Relaxed structures from a DFT study of these cases:
- N on O's site with added H near the interface of amorphous HfO2 on amorphous In2O3
- N on O's site near the interface of amorphous HfO2 on amorphous In2O3

They can include metastable forms and reference structures, such as a clean host or a free molecule. Learned potentials proposed many of the starting structures, and made any amorphous part.

A periodic cell (HHf40In52NO157, charge +6), relaxed in r2SCAN:
251
Lattice="11 0 0 0 11 0 0 0 26.2338" pbc="T T T"
O 10.864 9.499 0.006
Hf 5.243 5.469 0.08
O 0.015 4.45 0.167
O 5.792 9.536 0.248
O 9.457 7.217 0.326
Hf 7.687 8.258 0.27
In 9.704 0.232 0.532
O 1.055 0.83 0.528
O 3.654 6.587 0.474
O 7.63 0.952 0.667
O 2.721 3.711 0.93
In 1.59 5.682 0.877
O 2.715 9.674 1.183
In 0.692 2.826 1.327
In 5.697 0.429 1.365
In 4.328 8.367 1.39
O 3.749 1.303 1.56
O 8.688 9.553 1.612
O 9.868 1.893 1.858
In 7.951 2.829 1.936
O 5.466 4.897 1.951
O 6.613 7.66 1.963
In 10.638 8.48 1.991
O 1.229 7.182 2.369
In 2.166 0.18 2.528
O 6.038 2.239 2.531
In 4.148 3.235 2.565
O 0.785 4.543 2.651
O 8.228 4.646 3.082
O 0.301 10.174 3.215
O 1.265 1.905 3.298
In 6.574 6.067 3.331
In 7.497 9.156 3.33
O 5.765 10.368 3.289
O 4.178 7.748 3.407
O 9.499 7.468 3.48
In 10.183 5.478 3.59
In 10.238 1.291 3.931
O 8.201 1.771 4.008
In 2.439 6.628 3.955
O 3.359 4.658 4.071
In 6.198 1.156 4.457
O 4.219 2.172 4.519
In 1.476 3.625 4.503
O 2.781 10.629 4.594
O 10.283 3.42 4.821
O 6.829 7.687 4.809
O 8.688 9.892 4.848
In 4.418 9.208 4.916
In 8.169 3.72 5.132
O 0.872 5.673 5.106
O 6.335 5.117 5.203
In 0.945 9.688 5.194
In 8.992 7.805 5.527
O 2.421 8.103 5.523
In 4.71 3.9 5.665
O 9.06 5.703 5.664
O 10.823 0.516 5.811
O 6.604 2.618 5.962
In 3.307 1.056 6.125
O 5.261 10.899 6.062
O 1.882 2.758 6.399
In 10.731 4.939 6.733
In 6.106 6.671 6.658
O 10.692 8.807 6.665
In 9.131 10.531 6.755
O 4.25 5.489 7.03
O 4.812 8.328 6.952
In 2.926 7.078 7.259
O 7.911 8.592 7.291
O 4.277 2.592 7.388
In 0.431 1.639 7.55
O 2.076 0.014 7.673
O 10.086 3.198 7.695
In 6.214 1.961 7.902
O 1.54 5.402 7.912
In 6.066 9.845 7.861
O 7.643 0.429 7.961
In 2.883 3.844 8.314
O 9.7 5.845 8.421
O 10.257 0.005 8.554
O 7.118 3.635 8.649
In 0.656 9.456 8.604
O 6.506 6.651 8.795
In 8.52 7.456 8.925
O 2.056 7.909 8.933
O 5.015 0.443 8.965
O 1.647 2.302 9.288
In 9.076 3.98 9.37
In 2.909 0.597 9.596
In 0.64 6.295 9.588
O 10.397 8.091 9.802
O 4.027 4.456 9.93
In 6.025 4.842 9.887
O 7.07 9.598 9.851
In 8.671 0.192 9.989
O 9.462 2.124 10.451
O 4.476 9.14 10.546
O 1.542 10.147 10.506
O 10.718 4.76 10.633
In 6.056 7.885 10.719
In 0.466 2.733 11.026
In 5.528 10.975 10.999
O 7.987 7.184 11.08
In 2.655 8.416 11.069
O 7.72 4.349 11.195
O 3.8 0.992 11.449
O 1.893 6.52 11.418
O 5.536 6.077 11.643
O 7.263 0.863 11.692
O 9.549 10.235 11.73
In 9.653 8.119 11.775
In 3.617 5.138 11.928
O 2.014 3.859 11.956
In 8.355 2.685 12.281
O 1.063 1.365 12.515
In 0.824 10.33 12.582
In 0.313 5.2 12.699
In 7.61 5.743 12.758
O 6.441 9.305 12.803
O 10.321 3.361 12.875
In 3.037 2.176 13.021
O 2.558 9.027 13.115
O 4.617 3.54 13.178
O 0.027 8.515 13.189
O 9.542 6.456 13.26
In 8.164 10.635 13.296
O 4.893 8.189 13.659
O 9.042 1.419 13.857
N 5.723 9.037 13.883
O 7.282 3.6 14.071
O 3.666 5.807 14.125
Hf 0.055 1.986 14.435
O 1.583 3.26 14.391
O 0.962 6.243 14.442
O 6.625 6.111 14.56
Hf 2.858 7.74 14.641
O 0.514 10.973 14.579
O 3.688 0.816 14.665
O 8.717 9.133 14.736
Hf 5.39 4.384 14.8
Hf 10.408 7.806 14.929
O 6.916 0.519 15.232
Hf 2.208 4.873 15.418
O 9.913 3.337 15.526
Hf 8.051 2.347 15.561
O 1.147 8.438 15.717
In 2.152 10.704 15.791
O 3.596 3.533 16.033
Hf 4.968 1.04 16.109
O 3.518 9.053 16.125
O 6.033 2.751 16.242
O 9.287 6.357 16.198
O 9.278 0.837 16.399
Hf 8.028 10.165 16.425
O 1.007 1.578 16.511
O 2.838 6.564 16.451
Hf 7.243 6.614 16.483
O 5.622 5.333 16.713
H 4.951 9.64 16.74
O 1.066 4.355 17.029
Hf 9.927 4.591 17.033
O 7.096 8.435 17.078
O 9.881 9.39 17.134
O 5.574 10.325 17.133
O 8.147 3.569 17.283
O 3.473 0.935 17.516
Hf 2.248 8.04 17.644
Hf 10.791 0.388 17.747
Hf 2.428 2.772 17.657
O 1.507 10.087 17.842
Hf 6.274 4.06 18.063
O 0.427 7.147 18.14
O 7.456 5.792 18.349
O 7.855 10.786 18.439
O 4.392 3.221 18.5
O 9.825 1.726 18.916
Hf 9.98 8.48 18.927
O 10.404 4.481 18.976
Hf 6.385 9.514 19.032
O 1.312 1.439 19.054
O 2.821 6.382 19.222
O 5.487 7.735 19.359
Hf 2.813 10.94 19.441
O 2.006 3.804 19.505
O 8.158 8.1 19.497
O 2.992 8.881 19.452
Hf 0.965 5.703 19.55
O 10.297 10.246 19.674
O 4.874 10.681 19.78
Hf 0.09 2.846 20.117
O 5.968 4.519 20.099
Hf 8.657 0.659 20.246
Hf 6.993 6.537 20.276
Hf 4.019 3.492 20.444
O 6.989 1.859 20.463
Hf 3.847 7.368 20.597
O 0.027 7.464 20.623
O 3.509 1.551 20.778
O 7.063 10.208 20.944
O 8.406 5.214 21.151
O 9.4 2.478 21.252
O 0.259 4.904 21.305
O 1.76 10.564 21.254
Hf 5.532 0.684 21.488
Hf 7.372 3.522 21.718
O 3.221 4.824 21.741
O 5.447 6.754 21.656
O 0.955 2.384 21.936
O 7.858 7.562 22.008
Hf 0.898 8.929 21.99
O 9.23 0.072 22.136
O 5.266 2.81 22.088
Hf 9.782 6.443 22.127
O 2.589 7.766 22.156
O 4.152 10.81 22.66
Hf 2.367 0.994 22.779
O 9.999 8.527 22.764
Hf 7.998 9.569 22.847
Hf 1.259 4.32 23.051
O 6.437 4.792 23.096
Hf 10.096 1.688 23.173
O 6.69 0.281 23.383
O 8.079 2.727 23.391
Hf 4.399 4.382 23.442
O 0.413 6.376 23.394
Hf 6.588 6.774 23.528
O 2.869 2.825 23.647
O 6.146 8.785 23.629
O 0.683 0.493 23.725
O 10.602 3.586 23.864
O 8.881 6.253 23.992
O 1.197 8.928 23.977
O 4.652 6.329 24.183
O 2.539 5.17 24.349
Hf 2.63 7.227 24.297
Hf 4.99 10.272 24.482
O 3.058 0.445 24.779
Hf 10.418 7.883 24.845
O 8.514 9.041 24.801
O 9.218 1.028 24.889
Hf 7.313 1.789 25.016
O 3.536 8.91 25.009
O 4.936 3.765 25.324
In 9.345 4.646 25.276
O 5.407 1.09 25.488
O 6.753 6.619 25.651
Hf 1.772 10.143 25.654
In 3.482 2.229 25.806
O 1.199 7.237 25.75
O 7.801 3.545 26.103

A periodic cell (HHf40In52NO157, charge +5, net moment 1 μB), relaxed in r2SCAN:
251
Lattice="11 0 0 0 11 0 0 0 26.2338" pbc="T T T"
Hf 5.23 5.439 0.105
O 0.036 4.439 0.153
O 9.47 7.163 0.303
Hf 7.711 8.19 0.273
O 5.763 9.495 0.25
O 1.03 0.797 0.533
In 9.734 0.205 0.58
O 3.666 6.538 0.564
O 7.634 0.911 0.708
In 1.609 5.685 0.83
O 2.726 3.685 0.936
O 2.7 9.655 1.121
In 0.694 2.82 1.329
In 5.692 0.397 1.384
In 4.295 8.349 1.401
O 3.749 1.276 1.573
O 8.693 9.509 1.599
O 9.859 1.9 1.879
In 7.931 2.814 1.96
O 5.498 4.849 1.964
O 6.621 7.636 1.955
In 10.657 8.448 1.966
O 1.278 7.189 2.32
In 2.135 0.159 2.478
O 6.026 2.207 2.551
In 4.141 3.219 2.576
O 0.785 4.555 2.64
O 8.216 4.633 3.097
O 0.299 10.158 3.185
O 1.269 1.904 3.294
In 6.571 6.058 3.335
In 7.496 9.158 3.32
O 5.766 10.368 3.322
O 4.178 7.766 3.426
O 9.54 7.447 3.471
In 10.17 5.45 3.591
In 10.227 1.314 3.939
In 2.434 6.636 3.947
O 8.183 1.78 4.049
O 3.357 4.667 4.069
In 6.187 1.161 4.502
O 4.22 2.193 4.536
In 1.464 3.64 4.493
O 2.764 10.649 4.573
O 10.274 3.424 4.81
O 6.852 7.685 4.775
O 8.749 9.913 4.781
In 4.402 9.239 4.929
O 0.866 5.688 5.106
In 8.164 3.729 5.167
O 6.322 5.137 5.216
In 0.927 9.715 5.173
In 9.012 7.82 5.503
O 2.401 8.122 5.517
In 4.704 3.92 5.681
O 9.053 5.713 5.664
O 10.806 0.545 5.813
O 6.585 2.646 6.001
In 3.281 1.087 6.113
O 5.219 10.919 6.105
O 1.87 2.811 6.391
In 6.146 6.714 6.648
O 10.707 8.842 6.669
In 9.069 10.554 6.725
In 10.723 5.038 6.763
O 4.801 8.345 6.943
O 4.21 5.5 7.037
O 7.916 8.628 7.177
In 2.933 7.129 7.261
O 4.249 2.608 7.43
In 0.391 1.721 7.528
O 2.075 0.096 7.659
O 10.064 3.305 7.713
O 7.603 0.467 7.936
In 6.209 2.024 7.969
O 1.508 5.492 7.961
In 6.005 9.861 7.972
In 2.895 3.954 8.289
O 10.22 0.083 8.513
O 9.674 5.973 8.454
In 0.629 9.55 8.566
O 7.078 3.727 8.688
O 6.567 6.689 8.711
O 2.013 7.954 8.932
In 8.472 7.645 8.955
O 5.081 0.54 9.092
O 1.635 2.429 9.247
In 9.028 4.093 9.391
In 2.951 0.773 9.536
In 0.555 6.41 9.603
O 7.338 9.459 9.691
O 4.003 4.631 9.925
In 6.015 5.036 9.88
O 10.412 8.203 9.874
In 8.652 0.238 9.963
O 4.58 9.223 10.214
O 9.495 2.212 10.409
O 1.529 10.328 10.393
O 10.67 4.928 10.725
In 2.756 8.656 10.846
In 0.458 2.846 10.973
In 6.164 8.17 11.015
O 8.016 7.202 11.125
In 5.408 0.098 11.233
O 7.654 4.384 11.248
O 3.721 1.213 11.444
O 7.287 0.984 11.509
O 5.523 6.251 11.671
O 1.973 6.889 11.723
O 9.562 10.235 11.784
O 1.919 4.029 11.942
In 3.6 5.23 11.914
In 9.685 8.117 11.875
In 8.304 2.668 12.265
In 0.678 10.455 12.446
O 1.033 1.486 12.491
O 6.252 9.644 12.51
In 7.537 5.823 12.743
In 0.173 5.146 12.846
O 10.209 3.351 12.871
O 2.573 9.434 12.877
In 2.964 2.284 13.102
O 4.526 3.671 13.198
In 7.95 10.591 13.24
O 9.46 6.516 13.343
O 0.175 8.461 13.287
Hf 2.141 7.686 13.793
O 9.015 1.331 13.851
O 3.31 5.961 13.924
N 4.439 8.02 13.923
O 7.184 3.309 14.107
Hf 0.018 2.039 14.376
O 1.485 3.431 14.401
O 0.435 0.021 14.508
O 6.605 5.857 14.597
O 0.722 6.242 14.591
O 5.368 8.164 14.576
O 3.678 0.855 14.72
O 8.674 9.058 14.662
Hf 5.452 4.093 14.886
O 6.92 0.272 15.137
Hf 10.296 7.883 15.137
O 9.839 3.261 15.53
Hf 2.255 5.051 15.504
Hf 8.018 2.153 15.578
O 1.352 8.554 15.559
In 2.149 10.66 15.565
O 3.552 3.623 16.02
H 4.426 8.885 16.104
O 9.218 6.3 16.249
Hf 5.037 0.647 16.25
O 5.968 2.489 16.298
O 9.256 0.723 16.473
O 1.01 1.647 16.458
Hf 7.169 6.496 16.519
O 2.999 6.677 16.453
O 3.858 9.545 16.518
Hf 8.073 10.043 16.463
O 5.624 5.143 16.725
O 9.952 9.063 16.909
Hf 9.885 4.516 17.034
O 6.981 8.357 17.035
O 1.053 4.464 17.082
O 8.131 3.41 17.288
Hf 2.228 8.086 17.53
O 6.301 10.745 17.528
O 3.559 0.963 17.617
Hf 2.492 2.78 17.637
Hf 10.925 0.46 17.658
O 1.499 10.133 17.694
Hf 6.291 3.896 18.095
O 0.473 7.18 18.079
O 7.41 5.649 18.35
O 4.366 3.248 18.502
O 8.499 10.203 18.627
Hf 9.926 8.475 18.927
O 1.353 1.407 19.015
O 9.903 1.536 19.008
O 10.365 4.354 18.964
Hf 6.527 9.406 19.059
O 2.845 6.282 19.302
O 5.516 7.693 19.34
O 2.888 8.859 19.368
Hf 2.874 10.917 19.419
O 2.013 3.744 19.488
Hf 0.96 5.641 19.454
O 8.178 7.834 19.51
O 4.901 10.48 19.856
O 5.995 4.372 20.129
O 10.569 9.903 20.113
Hf 0.13 2.786 20.151
Hf 6.937 6.395 20.302
Hf 8.78 0.495 20.366
O 7.095 1.707 20.468
Hf 4.032 3.437 20.465
O 10.964 7.294 20.542
Hf 3.829 7.421 20.535
O 3.593 1.485 20.731
O 7.158 10.117 20.951
O 8.402 5.09 21.147
O 9.46 2.369 21.306
O 0.286 4.805 21.252
O 1.866 10.568 21.274
Hf 5.567 0.596 21.487
O 5.354 6.664 21.634
Hf 7.395 3.404 21.733
O 3.172 4.644 21.809
Hf 0.766 8.953 21.775
O 1.014 2.318 21.952
O 7.792 7.438 22.009
O 2.491 7.747 22.037
O 5.307 2.703 22.09
Hf 9.774 6.343 22.075
O 9.271 10.986 22.262
O 9.945 8.416 22.69
O 4.189 10.782 22.684
Hf 2.405 0.931 22.811
Hf 7.982 9.46 22.868
Hf 1.278 4.272 23.033
O 6.427 4.721 23.074
Hf 10.133 1.639 23.244
O 6.711 0.197 23.396
O 8.098 2.667 23.424
O 0.403 6.286 23.356
Hf 4.395 4.315 23.474
Hf 6.553 6.692 23.535
O 6.136 8.711 23.636
O 2.893 2.76 23.716
O 0.735 0.48 23.814
O 1.112 8.912 23.848
O 10.616 3.537 23.87
O 8.884 6.197 23.98
Hf 2.565 7.21 24.135
O 4.627 6.275 24.184
O 2.523 5.149 24.346
Hf 4.995 10.218 24.505
O 3.093 0.375 24.811
Hf 10.413 7.832 24.78
O 8.526 8.982 24.796
O 9.24 0.997 24.947
O 3.49 8.844 24.912
Hf 7.331 1.736 25.051
In 9.354 4.611 25.274
O 4.939 3.728 25.358
O 5.425 1.05 25.499
Hf 1.737 10.07 25.568
O 6.749 6.564 25.651
O 1.218 7.245 25.672
In 3.48 2.178 25.826
O 7.82 3.499 26.115
O 10.85 9.454 26.217

A periodic cell (HHf40In52NO157, charge +5, net moment 1 μB), relaxed in r2SCAN:
251
Lattice="11 0 0 0 11 0 0 0 26.2338" pbc="T T T"
O 0.028 4.42 0.148
Hf 5.234 5.434 0.1
O 9.472 7.16 0.307
Hf 7.714 8.184 0.269
O 5.758 9.486 0.251
O 1.025 0.78 0.536
In 9.733 0.193 0.57
O 3.667 6.521 0.571
O 7.632 0.901 0.697
In 1.606 5.667 0.819
O 2.723 3.668 0.929
O 2.692 9.639 1.117
In 0.689 2.798 1.322
In 5.693 0.386 1.382
In 4.291 8.339 1.395
O 3.748 1.263 1.574
O 8.696 9.505 1.6
O 9.858 1.878 1.886
In 7.934 2.799 1.944
O 5.501 4.835 1.958
O 6.625 7.629 1.957
In 10.657 8.437 1.961
O 1.257 7.153 2.326
In 2.135 0.14 2.48
O 6.031 2.196 2.551
In 4.144 3.206 2.571
O 0.776 4.52 2.633
O 8.223 4.618 3.085
O 0.309 10.13 3.2
O 1.261 1.877 3.299
In 6.576 6.047 3.326
In 7.508 9.144 3.325
O 5.776 10.354 3.326
O 4.165 7.761 3.423
O 9.525 7.443 3.471
In 10.174 5.448 3.569
In 10.228 1.288 3.949
In 2.433 6.623 3.954
O 8.187 1.764 4.051
O 3.351 4.649 4.067
In 6.187 1.148 4.499
O 4.217 2.174 4.537
In 1.464 3.617 4.486
O 2.768 10.629 4.591
O 10.273 3.409 4.841
O 6.844 7.674 4.785
O 8.761 9.896 4.795
In 4.409 9.22 4.933
In 8.151 3.715 5.143
O 0.851 5.672 5.08
O 6.312 5.116 5.197
In 0.935 9.685 5.189
In 9.013 7.803 5.513
O 2.409 8.094 5.543
O 9.04 5.698 5.649
In 4.695 3.902 5.682
O 10.821 0.523 5.828
O 6.58 2.633 6
In 3.283 1.068 6.122
O 5.228 10.906 6.106
O 1.869 2.777 6.391
In 6.134 6.686 6.638
In 10.709 4.979 6.718
O 10.723 8.82 6.698
In 9.098 10.532 6.743
O 4.214 5.49 7.037
O 4.806 8.334 6.956
O 7.928 8.633 7.188
In 2.948 7.127 7.305
O 4.245 2.593 7.437
In 0.403 1.693 7.548
O 2.083 0.049 7.7
O 10.088 3.282 7.742
O 7.629 0.466 7.942
O 1.506 5.467 7.908
In 6.036 9.853 7.945
In 6.208 2.004 7.967
In 2.895 3.936 8.308
O 9.638 5.951 8.419
O 10.243 0.059 8.546
In 0.65 9.522 8.617
O 7.072 3.703 8.694
O 6.563 6.671 8.696
In 8.445 7.636 8.968
O 2.021 7.902 9.024
O 5.087 0.502 9.085
O 1.648 2.395 9.266
In 9.026 4.075 9.389
In 0.49 6.39 9.492
In 2.954 0.718 9.557
O 7.303 9.456 9.699
O 4 4.653 9.927
In 6.019 5.028 9.878
O 10.392 8.187 9.867
In 8.652 0.238 9.969
O 4.525 9.223 10.333
O 9.512 2.209 10.418
O 1.526 10.27 10.502
O 10.709 4.953 10.717
In 0.468 2.838 10.99
In 2.734 8.63 11.006
O 8.016 7.212 11.134
In 6.155 8.172 11.053
In 5.426 0.102 11.23
O 7.689 4.4 11.223
O 3.71 1.171 11.444
O 7.293 1.007 11.5
O 5.556 6.23 11.677
O 9.546 10.236 11.793
O 1.947 4.018 11.928
In 3.643 5.214 11.947
In 9.693 8.113 11.884
O 2.152 6.904 11.98
In 8.309 2.691 12.264
O 1.036 1.475 12.54
O 6.27 9.667 12.519
In 0.618 10.45 12.523
In 0.208 5.17 12.833
In 7.56 5.804 12.757
O 10.229 3.377 12.853
In 2.977 2.294 13.075
O 4.597 3.591 13.131
O 2.575 9.481 13.221
O 9.473 6.517 13.348
O 0.199 8.46 13.28
In 7.948 10.622 13.253
O 9.012 1.376 13.846
N 4.535 7.985 13.862
O 3.488 5.787 14.034
Hf 2.248 7.596 14.03
O 7.19 3.419 14.094
Hf 0.009 2.096 14.407
O 1.473 3.495 14.387
O 0.39 0.077 14.611
O 6.6 5.926 14.597
O 0.745 6.229 14.585
O 5.409 8.22 14.563
O 3.702 0.941 14.698
O 8.665 9.102 14.659
Hf 5.387 4.195 14.845
O 6.907 0.333 15.132
Hf 10.27 7.91 15.13
In 2.254 10.533 15.24
O 9.815 3.34 15.514
Hf 2.229 5.011 15.541
Hf 7.984 2.211 15.551
O 1.217 8.603 15.603
O 3.538 3.618 16.049
H 4.432 8.937 16.075
O 9.193 6.336 16.244
O 2.903 6.893 16.169
Hf 5.025 0.717 16.257
O 5.947 2.564 16.259
O 3.84 9.604 16.445
O 9.233 0.78 16.463
O 0.979 1.811 16.468
Hf 7.145 6.548 16.516
Hf 8.06 10.099 16.473
O 5.585 5.211 16.726
O 9.904 9.095 16.911
O 6.948 8.406 17.025
Hf 9.823 4.552 17.051
O 1.053 4.592 17.164
O 8.11 3.41 17.29
Hf 2.161 8.137 17.533
O 6.278 10.785 17.522
Hf 10.977 0.505 17.558
O 3.575 0.988 17.648
Hf 2.496 2.767 17.674
O 1.485 10.136 17.73
Hf 6.272 3.936 18.067
O 0.43 7.214 18.062
O 7.431 5.659 18.327
O 4.375 3.269 18.512
O 8.46 10.217 18.631
Hf 9.898 8.503 18.924
O 1.37 1.414 19
O 9.938 1.484 18.996
O 10.333 4.33 18.964
Hf 6.503 9.418 19.049
O 2.809 6.327 19.146
O 5.505 7.684 19.316
Hf 0.943 5.625 19.391
O 2.911 8.862 19.358
Hf 2.867 10.916 19.415
O 2.019 3.748 19.499
O 8.157 7.844 19.494
O 4.9 10.491 19.852
Hf 0.126 2.772 20.137
O 6.007 4.382 20.117
O 10.508 9.88 20.184
Hf 6.938 6.402 20.299
Hf 8.792 0.481 20.357
O 7.098 1.698 20.474
Hf 4.051 3.427 20.472
O 10.954 7.286 20.522
Hf 3.809 7.376 20.486
O 3.587 1.483 20.741
O 7.149 10.106 20.955
O 8.408 5.09 21.133
O 0.296 4.803 21.224
O 9.461 2.365 21.29
O 1.855 10.56 21.262
Hf 5.574 0.59 21.484
O 5.351 6.683 21.615
Hf 7.404 3.401 21.717
O 3.204 4.686 21.773
Hf 0.754 8.941 21.763
O 1.011 2.31 21.94
O 7.796 7.431 22.002
O 2.492 7.731 22
O 5.317 2.705 22.085
Hf 9.784 6.336 22.057
O 9.251 10.997 22.278
O 9.942 8.409 22.693
O 4.19 10.778 22.683
Hf 2.407 0.924 22.797
Hf 7.984 9.458 22.862
Hf 1.281 4.27 23.001
O 6.428 4.729 23.056
Hf 10.137 1.638 23.235
O 0.416 6.285 23.331
O 6.711 0.197 23.405
O 8.102 2.676 23.419
Hf 4.399 4.319 23.463
Hf 6.551 6.695 23.526
O 6.139 8.712 23.637
O 2.904 2.76 23.679
O 0.736 0.477 23.808
O 10.625 3.545 23.848
O 1.115 8.902 23.838
O 8.9 6.195 23.978
Hf 2.562 7.205 24.108
O 4.627 6.277 24.178
O 2.527 5.143 24.319
Hf 4.993 10.214 24.501
O 3.089 0.376 24.808
Hf 10.413 7.818 24.773
O 8.527 8.979 24.797
O 9.25 1.012 24.948
O 3.485 8.839 24.903
Hf 7.331 1.728 25.037
O 4.938 3.728 25.347
In 9.353 4.593 25.255
O 5.422 1.046 25.501
O 6.751 6.562 25.645
Hf 1.736 10.062 25.556
O 1.219 7.225 25.658
In 3.486 2.173 25.816
O 7.815 3.493 26.108
O 10.854 9.442 26.212

A periodic cell (HHf40In52NO157, charge +3, net moment 1 μB), relaxed in r2SCAN:
251
Lattice="11 0 0 0 11 0 0 0 26.2338" pbc="T T T"
O 0.012 4.419 0.143
Hf 5.233 5.447 0.084
O 5.756 9.491 0.235
O 9.464 7.159 0.293
Hf 7.709 8.186 0.256
O 1.019 0.781 0.521
O 3.661 6.537 0.534
In 9.731 0.186 0.564
O 7.629 0.894 0.678
In 1.596 5.663 0.82
O 2.71 3.671 0.914
O 2.692 9.644 1.103
In 0.679 2.796 1.316
In 5.686 0.389 1.37
In 4.29 8.342 1.397
O 3.736 1.266 1.557
O 8.687 9.5 1.588
O 9.85 1.871 1.874
In 7.928 2.793 1.935
O 5.482 4.84 1.939
O 6.609 7.621 1.935
In 10.65 8.431 1.959
O 1.262 7.158 2.316
In 2.131 0.135 2.478
O 6.019 2.197 2.532
In 4.132 3.205 2.565
O 0.766 4.519 2.622
O 8.208 4.612 3.065
O 0.295 10.129 3.185
O 1.25 1.873 3.283
In 6.566 6.04 3.315
In 7.496 9.137 3.319
O 5.764 10.348 3.299
O 4.156 7.753 3.416
O 9.513 7.434 3.457
In 10.155 5.435 3.565
In 10.211 1.272 3.942
O 8.168 1.755 4.026
In 2.42 6.617 3.961
O 3.336 4.64 4.056
In 6.17 1.135 4.491
O 4.202 2.164 4.522
In 1.45 3.606 4.482
O 2.753 10.617 4.574
O 10.256 3.393 4.811
O 6.837 7.661 4.768
O 8.746 9.891 4.785
In 4.389 9.206 4.941
In 8.134 3.7 5.139
O 0.83 5.66 5.066
O 6.297 5.097 5.176
In 0.919 9.676 5.187
In 9.004 7.793 5.513
O 2.398 8.085 5.546
O 9.025 5.681 5.63
In 4.68 3.888 5.679
O 10.802 0.51 5.82
O 6.567 2.612 5.992
In 3.269 1.053 6.118
O 5.21 10.895 6.097
O 1.848 2.758 6.381
In 6.119 6.671 6.625
In 10.691 4.969 6.712
O 10.704 8.798 6.689
In 9.076 10.517 6.745
O 4.202 5.481 7.025
O 4.793 8.324 6.957
O 7.908 8.628 7.183
In 2.941 7.124 7.323
O 4.229 2.58 7.423
In 0.385 1.672 7.552
O 2.065 0.03 7.694
O 10.061 3.26 7.714
O 1.49 5.453 7.888
O 7.607 0.446 7.951
In 6.186 1.985 7.966
In 6.009 9.834 7.974
In 2.874 3.918 8.306
O 9.612 5.932 8.41
O 10.226 0.04 8.542
In 0.638 9.501 8.621
O 7.059 3.692 8.661
O 6.557 6.646 8.67
In 8.413 7.628 8.969
O 5.065 0.495 9.098
O 2.012 7.874 9.063
O 1.626 2.38 9.27
In 9.012 4.048 9.375
In 0.459 6.373 9.469
In 2.93 0.694 9.561
O 7.276 9.432 9.722
O 3.992 4.618 9.916
In 6.006 5.015 9.851
O 10.365 8.174 9.854
In 8.631 0.216 9.974
O 9.502 2.19 10.415
O 4.519 9.21 10.356
O 1.496 10.252 10.511
O 10.718 4.944 10.721
In 0.45 2.835 11.003
O 8.004 7.21 11.139
In 6.13 8.161 11.128
In 2.723 8.628 11.053
O 7.695 4.368 11.18
In 5.402 0.085 11.258
O 7.271 0.988 11.508
O 3.662 1.118 11.462
O 5.563 6.193 11.656
O 9.516 10.243 11.789
O 1.954 4.004 11.931
In 3.674 5.174 11.95
In 9.687 8.113 11.873
O 2.305 6.894 12.102
In 8.3 2.667 12.261
In 0.596 10.453 12.533
O 1.008 1.474 12.567
O 6.244 9.659 12.577
In 7.62 5.766 12.709
O 10.215 3.385 12.858
In 0.248 5.169 12.854
O 4.629 3.504 13.05
In 2.957 2.287 13.069
O 2.572 9.446 13.206
O 9.525 6.494 13.324
O 0.123 8.527 13.291
In 7.936 10.609 13.273
O 9.018 1.364 13.856
O 7.16 3.354 14.051
O 3.582 5.61 14.12
Hf 2.52 7.558 14.117
N 4.703 8.024 14.305
Hf 10.98 2.102 14.438
O 1.431 3.507 14.388
O 6.649 5.83 14.504
O 0.849 6.278 14.562
O 0.419 0.091 14.66
O 3.728 0.951 14.694
O 8.661 9.095 14.706
Hf 5.33 4.219 14.772
O 6.908 0.359 15.149
Hf 10.346 7.943 15.114
In 2.315 10.498 15.147
O 5.56 8.106 15.197
Hf 7.957 2.237 15.544
O 9.784 3.39 15.524
Hf 2.201 4.987 15.573
O 1.321 8.603 15.591
O 3.493 3.565 16.058
H 4.479 9.03 16.133
O 9.148 6.4 16.2
O 2.927 6.839 16.233
Hf 5.029 0.743 16.268
O 5.92 2.598 16.252
Hf 7.037 6.665 16.366
O 9.234 0.828 16.465
O 0.956 1.849 16.491
O 3.816 9.638 16.511
Hf 8.085 10.128 16.474
O 5.535 5.274 16.64
O 10.001 9.223 16.911
Hf 9.727 4.615 17.054
O 1.008 4.648 17.198
O 7.141 8.442 17.192
O 8.068 3.425 17.3
Hf 10.978 0.488 17.537
Hf 2.206 8.157 17.539
O 6.285 10.799 17.525
O 3.593 1.016 17.681
Hf 2.483 2.749 17.682
O 1.493 10.135 17.799
Hf 6.234 4.019 17.998
O 0.444 7.251 18.043
O 7.381 5.742 18.231
O 4.362 3.328 18.501
O 8.487 10.247 18.656
Hf 9.93 8.539 18.908
O 1.369 1.41 19.012
O 9.948 1.481 18.993
O 10.289 4.35 18.959
Hf 6.536 9.437 19.049
O 2.817 6.322 19.156
Hf 0.939 5.626 19.337
O 5.521 7.713 19.332
O 2.94 8.855 19.386
Hf 2.869 10.913 19.407
O 2.006 3.754 19.494
O 8.238 7.835 19.554
O 4.914 10.515 19.845
Hf 0.12 2.787 20.113
O 6.035 4.393 20.082
Hf 6.96 6.41 20.247
O 10.521 9.887 20.212
Hf 8.81 0.49 20.362
O 7.112 1.698 20.49
Hf 4.062 3.443 20.455
O 10.996 7.303 20.511
Hf 3.821 7.36 20.496
O 3.592 1.502 20.736
O 7.158 10.116 20.964
O 8.409 5.107 21.122
O 0.294 4.818 21.197
O 9.466 2.382 21.287
O 1.871 10.563 21.266
Hf 5.579 0.601 21.468
O 5.38 6.657 21.6
Hf 7.412 3.413 21.703
O 3.214 4.705 21.753
Hf 0.769 8.941 21.756
O 1.01 2.32 21.925
Hf 9.792 6.362 22.024
O 7.799 7.447 22.006
O 2.522 7.74 22.017
O 5.327 2.727 22.066
O 9.256 0.011 22.289
O 9.951 8.421 22.682
O 4.201 10.797 22.679
Hf 2.413 0.936 22.781
Hf 7.989 9.463 22.855
Hf 1.281 4.287 22.968
O 6.441 4.722 23.07
Hf 10.147 1.652 23.226
O 0.422 6.298 23.302
O 6.72 0.204 23.413
O 8.111 2.684 23.409
Hf 4.403 4.328 23.447
Hf 6.558 6.697 23.498
O 6.138 8.718 23.63
O 2.915 2.77 23.657
O 0.744 0.488 23.798
O 10.636 3.56 23.834
O 1.116 8.905 23.838
O 8.916 6.2 23.958
Hf 2.568 7.209 24.112
O 4.626 6.288 24.155
O 2.526 5.147 24.296
Hf 4.997 10.223 24.495
O 3.09 0.387 24.797
Hf 10.413 7.816 24.761
O 8.532 8.985 24.791
O 9.265 1.03 24.947
O 3.484 8.852 24.894
Hf 7.338 1.725 25.022
In 9.347 4.594 25.237
O 4.927 3.743 25.337
O 5.42 1.061 25.491
Hf 1.733 10.076 25.546
O 6.756 6.563 25.622
O 1.207 7.207 25.647
In 3.485 2.184 25.805
O 7.809 3.494 26.094
O 10.855 9.438 26.203
